{"formula": "amorphous HfO2 between Ti3AlC(001) electrodes", "case": "Al atom (bonded to 1 O at 1.83 Å and 6 Ti at 2.71 to 3.16 Å; in the electrode's outer plane) in a stack", "xc": "LAK ΔSCF on r2SCAN geometries", "remark": "atoms' shifts narrowly missed their lab check; one small model of the interface; the stack's own moments are left out", "core-level Al 2p binding energy (from the Fermi level, calibrated to one measured line) [eV]": 72.68}
{"formula": "amorphous Al2O3 on amorphous InGa3Zn2O8", "case": "mean line of the regular Al atoms inside the amorphous Al2O3 in a stack", "xc": "r2SCAN ΔSCF on HSE06 geometries", "remark": "one small model of the interface", "core-level Al 2p binding energy (from the valence band maximum of amorphous InGa3Zn2O8, calibrated to one measured line) [eV]": 72.55}
{"formula": "TiN(001)/m-ZrO2(010)/TiN(001) (+5.5 O/nm²)", "case": "added Al atom (bonded to 5 O at 1.75 to 2.08 Å; 3.4 Å into the monoclinic ZrO2(010) from the electrode's outer plane) at Al on Zr's site (3.4 Å into the monoclinic ZrO2(010) from the electrode's outer plane) in a stack", "xc": "r2SCAN ΔSCF", "remark": "atoms' shifts narrowly missed their lab check; one small model of the interface; includes a wider rearrangement of the stack; atoms move off their sites; the oxide's binding energies are probably too high", "core-level Al 2p binding energy (from the Fermi level, calibrated to one measured line) [eV]": 74.37}
{"formula": "amorphous Al2O3 layer between (110)-oriented tungsten electrodes with an additional 6.2 oxygen atoms per square nanometre", "case": "Al atom (bonded to 3 O at 1.76 to 1.79 Å and 1 W at 2.81 Å; 3.3 Å from the defect's centre; 2.6 Å into the amorphous Al2O3 from the electrode's outer plane) at Cl on O's site (1.8 Å into the amorphous Al2O3 from the electrode's outer plane) in a stack", "xc": "LAK ΔSCF on r2SCAN geometries", "remark": "atoms' shifts narrowly missed their lab check; one small model of the interface; the stack has a lower, rebuilt form; includes a wider rearrangement of the stack; atoms move off their sites; the oxide's binding energies are probably too high", "core-level Al 2p binding energy (from the Fermi level, calibrated to one measured line) [eV]": 73.48}
{"formula": "Al2O3 on Ga-terminated GaSb(001)", "case": "mean line of the regular Al atoms inside the amorphous Al2O3 in a stack", "xc": "r2SCAN ΔSCF on HSE06 geometries", "remark": "one small model of the interface", "core-level Al 2p binding energy (from the valence band maximum of GaSb, calibrated to one measured line) [eV]": 75.49}
{"formula": "amorphous Al2O3 film with TiN(001) top and bottom electrodes", "case": "mean line of the regular Al atoms 3 to 5.5 Å from the metal in the amorphous Al2O3 in a stack", "xc": "LAK ΔSCF on r2SCAN geometries", "remark": "one small model of the interface; the stack has a lower, rebuilt form; the oxide's binding energies are probably too high", "core-level Al 2p binding energy (from the Fermi level, calibrated to one measured line) [eV]": 76.25}
{"formula": "a-Al2O3 with Pt(111) top and bottom electrodes", "case": "Al atom (bonded to 3 O at 1.80 to 1.86 Å and 2 Pt at 2.45 to 2.83 Å; 2.2 Å into the amorphous Al2O3 from the electrode's outer plane) in a stack", "xc": "r2SCAN ΔSCF", "remark": "atoms' shifts narrowly missed their lab check; one small model of the interface; the oxide's binding energies are probably too high", "core-level Al 2p binding energy (from the Fermi level, calibrated to one measured line) [eV]": 73.62}
{"formula": "amorphous Al2O3 film on a β-Ga2O3(-201) substrate", "case": "mean line of the regular Al atoms inside the amorphous Al2O3 in a stack", "xc": "PBEsol ΔSCF on HSE06 geometries", "remark": "one small model of the interface; the glass has partly ordered", "core-level Al 2p binding energy (from the valence band maximum of β-Ga2O3, calibrated to one measured line) [eV]": 72.47}
{"formula": "Al2SiO5/GaN(0001)", "case": "mean line of the regular Al atoms inside the amorphous Al2SiO5 in a stack", "xc": "HSE06 ΔSCF", "remark": "one small model of the interface", "core-level Al 2p binding energy (from the valence band maximum of GaN, calibrated to one measured line) [eV]": 73.25}
{"formula": "TiN(001)/m-HfO2(010)/TiN(001) (+3.7 O/nm²)", "case": "added Al atom (bonded to 5 O at 1.80 to 1.98 Å; 3.3 Å into the monoclinic HfO2(010) from the electrode's outer plane) at Al on Hf's site (3.3 Å into the monoclinic HfO2(010) from the electrode's outer plane) in a stack", "xc": "r2SCAN ΔSCF", "remark": "atoms' shifts narrowly missed their lab check; one small model of the interface; the oxide's binding energies are probably too high", "core-level Al 2p binding energy (from the Fermi level, calibrated to one measured line) [eV]": 74.85}
{"formula": "amorphous Al2O3 on monolayer WSe2", "case": "mean line of the regular Al atoms inside the amorphous Al2O3 in a stack", "xc": "PBEsol ΔSCF on HSE06+D3(BJ) geometries", "remark": "one small model of the interface", "core-level Al 2p binding energy (from the valence band maximum of monolayer WSe2, calibrated to one measured line) [eV]": 74.52}
{"formula": "amorphous Al2O3 between Mo(110) electrodes with 6.2 more O per nm²", "case": "mean line of the regular Al atoms 3 to 5.5 Å from the metal in the amorphous Al2O3 in a stack", "xc": "r2SCAN ΔSCF", "remark": "one small model of the interface; the stack has a lower, rebuilt form; the oxide's binding energies are probably too high", "core-level Al 2p binding energy (from the Fermi level, calibrated to one measured line) [eV]": 75.41}
{"formula": "Al2O3/As-terminated In0.5Ga0.5As(001)", "case": "mean line of the regular Al atoms inside the amorphous Al2O3 in a stack", "xc": "HSE06 ΔSCF", "remark": "one small model of the interface; the alloy is an ordered stand-in", "core-level Al 2p binding energy (from the valence band maximum of In0.5Ga0.5As, calibrated to one measured line) [eV]": 75.68}
{"formula": "amorphous Al2O3 on amorphous InGaZnO4", "case": "mean line of the regular Al atoms inside the amorphous Al2O3 in a stack", "xc": "HSE06 ΔSCF", "remark": "one small model of the interface", "core-level Al 2p binding energy (from the valence band maximum of amorphous InGaZnO4, calibrated to one measured line) [eV]": 71.78}
{"formula": "TaN(001)/a-Al2O3/TaN(001) stack with 4.8 extra O atoms per nm²", "case": "Al atom (bonded to 4 O at 1.74 to 1.82 Å; 3.0 Å into the amorphous Al2O3 from the electrode's outer plane) in a stack", "xc": "r2SCAN ΔSCF", "remark": "atoms' shifts narrowly missed their lab check; one small model of the interface; the stack has a lower, rebuilt form; the oxide's binding energies are probably too high", "core-level Al 2p binding energy (from the Fermi level, calibrated to one measured line) [eV]": 75.57}
{"formula": "o-HfO2(100)/a-Al2O3 heterostructure", "case": "mean line of the regular Al atoms inside the amorphous Al2O3 in a stack", "xc": "HSE06 ΔSCF", "remark": "one small model of the interface", "core-level Al 2p binding energy (from the valence band maximum of orthorhombic HfO2, calibrated to one measured line) [eV]": 71.51}
{"formula": "non-crystalline Al2O3 on (11-20)-oriented ZnO", "case": "mean line of the regular Al atoms inside the amorphous Al2O3 in a stack", "xc": "r2SCAN ΔSCF on HSE06 geometries", "remark": "one small model of the interface", "core-level Al 2p binding energy (from the valence band maximum of ZnO, calibrated to one measured line) [eV]": 73.14}